Simulation summary

CaPdIn5 [P4/mmm, no. 123]
functional: r2SCAN
mean Bader basin volume V_Bader of Ca: 14.2 Å³
mean Bader basin volume V_Bader of Pd: 21.9 Å³
mean Bader basin volume V_Bader of In: 26.1 Å³

LaEu2SnN [P4/mmm, no. 123]
functional: r2SCAN+rVV10
mean Bader basin volume V_Bader of La: 23.9 Å³
mean Bader basin volume V_Bader of Eu: 21.1 Å³
mean Bader basin volume V_Bader of Sn: 46.5 Å³
mean Bader basin volume V_Bader of N: 15.6 Å³

Ca2Au3Al [Fmmm, no. 69]
functional: r2SCAN
mean Bader basin volume V_Bader of Ca: 13.7 Å³
mean Bader basin volume V_Bader of Au: 31.4 Å³
mean Bader basin volume V_Bader of Al: 12.5 Å³

Pt7InB2 [C222, no. 21]
functional: r2SCAN
mean Bader basin volume V_Bader of Pt: 17.1 Å³
mean Bader basin volume V_Bader of In: 13.0 Å³
mean Bader basin volume V_Bader of B: 5.7 Å³

TaCr3Pt12 [P4/mmm]
functional: r2SCAN
mean Bader basin volume V_Bader of Ta: 11.4 Å³
mean Bader basin volume V_Bader of Cr: 9.6 Å³
mean Bader basin volume V_Bader of Pt: 16.7 Å³

Mg5Pd3 [P-62m, no. 189]
functional: r2SCAN
mean Bader basin volume V_Bader of Mg: 6.7 Å³
mean Bader basin volume V_Bader of Pd: 34.6 Å³

ScZn3 [P63/mmc, no. 194]
functional: r2SCAN
mean Bader basin volume V_Bader of Sc: 11.5 Å³
mean Bader basin volume V_Bader of Zn: 17.6 Å³

Cs6Cl5 [C2/m, no. 12]
functional: r2SCAN+rVV10
mean Bader basin volume V_Bader of Cs: 44.7 Å³
mean Bader basin volume V_Bader of Cl: 40.5 Å³

Nb10Ge7 [P-3m1, no. 164]
functional: r2SCAN
mean Bader basin volume V_Bader of Nb: 15.4 Å³
mean Bader basin volume V_Bader of Ge: 18.7 Å³

Mn3Ni4Al [I4/mmm, no. 139]
functional: r2SCAN
mean Bader basin volume V_Bader of Mn: 11.0 Å³
mean Bader basin volume V_Bader of Ni: 14.5 Å³
mean Bader basin volume V_Bader of Al: 6.6 Å³

DyNi2P2 [I4/mmm, no. 139]
functional: r2SCAN
mean Bader basin volume V_Bader of Dy: 14.8 Å³
mean Bader basin volume V_Bader of Ni: 11.3 Å³
mean Bader basin volume V_Bader of P: 15.9 Å³

C4H10CaN8O6 [P-1]
functional: r2SCAN+rVV10
mean Bader basin volume V_Bader of Ca: 12.0 Å³
mean Bader basin volume V_Bader of C: 6.3 Å³
mean Bader basin volume V_Bader of O: 16.4 Å³
mean Bader basin volume V_Bader of N: 12.5 Å³
mean Bader basin volume V_Bader of H: 2.5 Å³

Ni5PdBr12 [C2/m, no. 12]
functional: r2SCAN+U+rVV10
mean Bader basin volume V_Bader of Ni: 11.1 Å³
mean Bader basin volume V_Bader of Pd: 16.2 Å³
mean Bader basin volume V_Bader of Br: 30.0 Å³

Sr3Ca4Au4 [Immm, no. 71]
functional: r2SCAN
mean Bader basin volume V_Bader of Sr: 22.7 Å³
mean Bader basin volume V_Bader of Ca: 17.7 Å³
mean Bader basin volume V_Bader of Au: 50.0 Å³

La2TiPt4Si3 [P-4m2, no. 115]
functional: r2SCAN
mean Bader basin volume V_Bader of La: 20.3 Å³
mean Bader basin volume V_Bader of Ti: 10.6 Å³
mean Bader basin volume V_Bader of Pt: 23.9 Å³
mean Bader basin volume V_Bader of Si: 13.3 Å³

Cu2BS3 [Cmc21, no. 36]
functional: r2SCAN
mean Bader basin volume V_Bader of Cu: 12.5 Å³
mean Bader basin volume V_Bader of B: 4.1 Å³
mean Bader basin volume V_Bader of S: 20.7 Å³